{"compound": "BeTe", "space_group": "P4_2/mnm, tetragonal", "system": "H_i defect", "method": "r2SCAN, against HSE06's band edges", "defect's donor level, below the conduction-band bottom [eV]": 1.90, "defect's acceptor level, above the valence-band top [eV]": 0.76, "defect's deepest level, from the nearer band edge [eV]": 0.76, "formation energy of interstitial H⁺ at the valence-band top [eV]": 1.30}
{"compound": "Ba12Lu22AgScO48", "space_group": "P1, triclinic", "method": "HSE06", "calculated band gap [eV]": 1.72}
{"compound": "Cu8As3Se", "space_group": "Pmma", "method": "r²SCAN", "volume [Å³ per atom]": 14.2}
{"compound": "SrAl2C2", "space_group": "I4/mmm, tetragonal", "method": "r²SCAN", "bulk modulus [GPa]": 97}
{"compound": "Ni4TlPb4Bi8", "space_group": "Pm", "system": "(001) surface, no spin", "method": "r²SCAN", "surface energy [J/m²]": 0.14}
{"compound": "Ag2MgP2S6", "space_group": "C2/c", "method": "r2SCAN+rVV10", "net magnetic moment [μB per atom]": 0.00}
{"compound": "CuScTi2S6", "space_group": "I41/amd", "method": "r²SCAN", "formation energy [eV per atom]": -1.51}
{"compound": "Cs2ZnTe2", "space_group": "Ibam", "method": "r2SCAN+rVV10, with faces that a learned potential relaxed and DFT didn't", "formation energy of a 5 nm particle, from slabs that a learned potential relaxed and DFT didn't [eV per atom]": -1.000}